Simulation summary

| Formula | Symmetry | Functional | Mean atomic volume [Å³ per atom] |
|---|---|---|---|
| Ca4PtAu | C2/c | SevenNet-0 (machine-learned potential) | 29.6 |